Computed values

BeTe (space group F-43m), (110) surface, 6.0 Å film | DFT-PBE | computed smallest direct gap: 1.801 eV; vs measured: bulk BeTe (zinc blende, F-43m): smallest direct gap = 4.1 eV (300 K, optical reflection)
SnGeS$_{4}$ (space group P2/m, #10), freestanding sheet, 2L | HSE06@PBE | computed smallest direct gap: 1.864 eV
wurtzite aluminum nitride, (11-20) facet, 6.3-Å-thick slab | AM05 | computed smallest direct gap: 2.937 eV; vs measured: bulk AlN (wurtzite, P63mc): band gap = 6.2 eV (300 K, direct)
AlGa$_{2}$As$_{3}$ (space group Imm2, #44) | vdW-DF-C09 | computed smallest direct gap: 0.707 eV
Mg$_{5}$S$_{3}$Te$_{2}$ (space group I-4m2, #119), (100) facet, 8.6-Å-thick slab | DFT-HSE06 | computed smallest direct gap: 2.969 eV
Ga$_{5}$P$_{4}$As (space group Cm, #8), (010) facet, 7.8-Å-thick slab | PBE+D3 | computed smallest direct gap: 1.472 eV; vs measured: GaP0.8As0.2 (alloy, F-43m): smallest direct gap = 2.44 eV (polycrystal, 1e+17 carriers per cm³, 300 K, electroreflectance)
BiSbSeTe$_{2}$ (space group P2/m, #10), freestanding sheet, layer count 1 | HSE03 | computed smallest direct gap: 1.264 eV
GeS$_{2}$ (germanium disulfide) (space group P4$_{2}$/nmc, #137), freestanding sheet, 2L | r2SCAN+rVV10 | computed smallest direct gap: 1.885 eV
GeSiO4 (space group C2221), (110) surface, 15.2 Å film | PBE+D3(BJ) | computed smallest direct gap: 4.144 eV
Ge3SSeTe (space group Cm), (010) surface, 4.0 Å film | LAK | computed smallest direct gap: 1.366 eV
matlockite-type BaFI (space group P4/nmm), (100) surface, 9.2 Å film | DFT-PBEsol | computed smallest direct gap: 3.744 eV
HfZrO$_{4}$ (HZO) (space group P2$_{1}$/m, #11), (010) facet, 3.6-Å-thick slab | DFT-PBEsol | computed smallest direct gap: 3.740 eV